Calculated properties

trigonal Hf2 S3 Se1 (P3m1)
functional: PBE+D3(BJ)
theoretical bandgap: 0.51 eV

rhombohedral C1 N1 Nb1 Ti1 (R3m)
functional: optB88-vdW
theoretical bandgap: 0.00 eV

trigonal In1 N3 Y2 (P-3m1), on the lattice of Sc2InN3
functional: DFT (r2SCAN)
theoretical smallest valence-to-conduction band gap at the same k-point: 2.034 eV

alpha-GeTe (R3m)
functional: MACE-MPA-0 (machine-learned potential)
remark: without LO-TO splitting
highest-frequency Γ mode without LO–TO splitting: 140 cm-1
measured: highest zone-centre phonon = 123 cm⁻¹ (rhombohedral, A1 mode, Raman)